Computed values

Q: What does vdW-DF-C09 give for substitutional gold on the calcium site (Au_Ca) in K2NiF4-type Ca2SiO4 (1-in-10 replacement)?
A: The M_tot per cell is 0.999 μB and the maximum local spin moment is 0.366 μB.

Q: What does vdW-DF2 give for a neutral antimony monovacancy (V_Sb) in CsRbAgSb [P2_1/m] (32-site supercell) (remark: doubtful)?
A: The M_tot per cell is 0.233 μB and the maximum local spin moment is 0.008 μB.

Q: What does r2SCAN give for a neutral fluorine monovacancy (V_F) in Fr2RbGaF6 [Fm-3m] (30-site supercell)?
A: The M_tot per cell is 1 μB and the maximum local spin moment is 0.136 μB.

Task: estimate the r2SCAN result for Ru substituting for Al in wurtzite AlN [P63mc] (1 in 36).
Answer: M_tot per cell 1 μB and maximum local spin moment 0.559 μB

Q: What does r2SCAN+D3(BJ) give for substitutional carbon on the nitrogen site (C_N) (site 1 of 3) in N5S5Cl [C2/c] (1-in-20 replacement)?
A: The M_tot per cell is 1 μB and the maximum local spin moment is 0.188 μB.

Q: What does r2SCAN give for a neutral molybdenum monovacancy (v_Mo) in VWMoMn [F-43m] (32-site supercell) (remark: doubtful: the moment doesn't fit the electron count, so bands are partly filled on this k-mesh)?
A: The M_tot per cell is 1.057 μB and the maximum local spin moment is 1.935 μB.

Task: estimate the PBEsol result for substitutional phosphorus on the sulfur site (P_S) (4-fold site) in NaAsS2 [Cc] (1-in-16 replacement).
Answer: M_tot per cell 1 μB and maximum local spin moment 0.209 μB

Task: estimate the rVV10 result for a neutral iodine monovacancy (V_I) (site 2 of 2) in Sn3Br2I4 [P-3m1] (36-site supercell) (remark: doubtful: the moment doesn't fit the electron count, so bands are partly filled on this k-mesh).
Answer: M_tot per cell 0.556 μB and maximum local spin moment 0.070 μB

Q: What does TM give for Mn substituting for V in alpha-V2O5 [Pmmn] (1 in 8)?
A: The M_tot per cell is 2 μB and the maximum local spin moment is 1.677 μB.

Task: estimate the BLYP result for substitutional ruthenium on the aluminum site (Ru_Al) in chalcopyrite AgAlS2 [I-42d] (1-in-10 replacement).
Answer: M_tot per cell 0.999 μB and maximum local spin moment 0.582 μB

Q: What does PBEsol give for a neutral native fluorine interstitial (F_i) in Na3GaF6 [R-3] (30-site supercell)?
A: The M_tot per cell is 1 μB and the maximum local spin moment is 0.550 μB.

Task: estimate the BEEF-vdW result for Cu substituting for Zn in LiZnCl3 [Cmc21] (1 in 6).
Answer: M_tot per cell 1 μB and maximum local spin moment 0.506 μB

Q: What does PBEsol give for substitutional boron on the germanium site (B_Ge) (site 2 of 3) in Ge3Zr2TiO9 [P3] (1-in-9 replacement)?
A: The M_tot per cell is 1 μB and the maximum local spin moment is 0.192 μB.

Task: estimate the LDA result for substitutional arsenic on the tellurium site (As_Te) (site 1 of 2) in Ag2Ga2STe3 [C2] (1-in-12 replacement) (remark: doubtful: the moment doesn't fit the electron count, so bands are partly filled on this k-mesh).
Answer: M_tot per cell 0.889 μB and maximum local spin moment 0.375 μB

Task: estimate the PBEsol result for a neutral zirconium monovacancy (V_Zr) in NiZrF6 [R-3] (32-site supercell) (remark: doubtful).
Answer: M_tot per cell 6 μB and maximum local spin moment 1.656 μB

Q: What does PBEsol give for a neutral O vacancy (next to 2 Fe) in LiSr4Fe3O12 [Im-3m] (40-atom cell) (remark: doubtful)?
A: The M_tot per cell is 20.19 μB.

Q: What does SCAN0 give for substitutional zinc on the bismuth site (Zn_Bi) (next to 3 Bi) in sulphotsumoite (Bi3Te2S) (x_Zn = 5.56%) (remark: doubtful)?
A: The M_tot per cell is 0.000 μB and the maximum local spin moment is 0.000 μB.

Task: estimate the LDA result for substitutional hafnium on the titanium site (Hf_Ti) (next to 4 Pt, 4 Ti and 4 Zn) in Ti3Pt2Zn [Pmma] (1-in-12 replacement) (remark: doubtful).
Answer: M_tot per cell 0.020 μB and maximum local spin moment 0.003 μB

Task: estimate the HSE06+D3(BJ) result for a neutral tellurium monovacancy (V_Te) (site 3 of 5) in TiPt4Se5Te5 [P3m1] (45-site supercell) (remark: doubtful).
Answer: M_tot per cell 0.706 μB

Task: estimate the HSE12s result for Co substituting for V in MnV2O4 [I41/amd] (1 in 8) (remark: not the ground state).
Answer: M_tot per cell 36 μB and maximum local spin moment 4.297 μB

Q: What does HLE16 give for Cl substituting for O (site 1 of 3) in a sheet of SnI2O6F2 (1 in 18)?
A: The M_tot per cell is 1 μB and the maximum local spin moment is 0.436 μB.

Task: estimate the BEEF-vdW result for substitutional iodine on the sulfur site (I_S) (site 1 of 3) in Li5GaS4 [P2_1/m] (1-in-16 replacement).
Answer: M_tot per cell 0.999 μB and maximum local spin moment 0.266 μB

Q: What does HSE06 give for substitutional carbon on the oxygen site (C_O) in corundum-type V2O3 [R-3c] (1-in-24 replacement)?
A: The M_tot per cell is 30 μB and the maximum local spin moment is 1.655 μB.

Task: estimate the r2SCAN result for a neutral hafnium monovacancy (V_Hf) in Hf2SnGeO8 [C2/m] (36-site supercell).
Answer: M_tot per cell 4 μB and maximum local spin moment 0.706 μB